DFT results

Task: estimate the revPBE result for Pt3NiGe2Si2 in #6 (uniaxial [001] strain of -2.4%).
Answer: V/N 15.6 A^3/atom

Task: estimate the PBEsol result for NbW2Mo2Si10 in #69.
Answer: lattice parameter a 4.540 angstrom, cell parameter along the b axis 7.887 angstrom, lattice constant c 22.68 angstrom, mass density 7.633 g/cm^3, mean nearest-neighbour distance 2.608 angstrom and shortest Mo nearest-neighbour distance 2.599 angstrom

Q: What does LDA give for Na2NI in P-6m2?
A: The electronic density of states near the Fermi level (within about 0.2 eV) is 0.331 states/eV per atom.

Task: estimate the MACE-MPA-0+D3(BJ) (machine-learned potential) result for PtS2 in #164 ((0001) in-plane biaxial strain of -1%) (remark: doubtful: it relaxed to a cell whose proportions differ from the given one's by over 8%).
Answer: strain energy 2.257 meV per atom and average in-plane stress (tensile positive) -1.902 GPa

Q: What does r²SCAN give for Li2Co2Ta2O9 in #165?
A: The highest spin magnetic moment among all atomic sites is 0.000 μ_B.

Task: estimate the MACE-MPA-0 (machine-learned potential) result for Li2TaSbO6 in #148.
Answer: Voigt–Reuss–Hill shear modulus 95.69 GPa, isotropic Young's modulus in the Voigt–Reuss–Hill (VRH) scheme 232.7 GPa, C11 255.3 GPa, C12 56.59 GPa, C13 89.43 GPa and C33 247.2 GPa

Task: estimate the LDA result for AlF3 in Pm-3m (-2% biaxial strain in the (001) plane).
Answer: strain energy 11.43 meV per atom and average in-plane stress (tensile positive) -8.316 GPa

Task: estimate the PBE result for TaNbP2 in #44 (strained +3% in shear between [010] and [100]).
Answer: computed Eg 0.00 eV

Task: estimate the PBEsol result for CsKY2Cd2N4 in I-42m (+0.8% biaxial strain in the (001) plane).
Answer: V/N 23.4 A^3/atom

Task: estimate the PBE result for TeMoN3F3 in #8 (remark: doubtful).
Answer: hole conductivity effective mass (directional harmonic mean) 0.228 mₑ

Q: What does PBE give for AgAsO3 in #15 (strained +1.8% in shear between [100] and [010])?
A: The mean nearest-neighbour distance is 1.809 angstrom, the shortest O nearest-neighbour distance is 1.667 angstrom and the maximum distance from O to its first-shell neighbors is 1.807 angstrom.

Task: estimate the PBEsol result for TaWN2 in #156 ((0001) in-plane biaxial strain of -0.8%).
Answer: electronic density of states near the Fermi level (within about 0.2 eV) 0.624 states/eV per atom, strain energy 1.568 meV per atom and average in-plane stress (tensile positive) -2.511 GPa

Task: estimate the MACE-MPA-0 (machine-learned potential) result for Ba4SrZr5O15 in Cmmm (remark: without LO-TO splitting).
Answer: ω_max(Γ) 753 1/cm

Task: estimate the PBEsol result for ZrMoN2 in #156.
Answer: V/N 10.9 A^3/atom

Task: estimate the PBEsol+D3 result for KO3Br in #160 ((0001) in-plane biaxial strain of -2%) (remark: doubtful: it relaxed to a cell whose proportions differ from the given one's by over 8%).
Answer: electron effective mass m* 0.52 mₑ

Q: What does LDA give for WMoS2Se2 in #6 ((001) in-plane biaxial strain of -1.5%)?
A: The hole conductivity effective mass (directional harmonic mean) is 0.850 mₑ.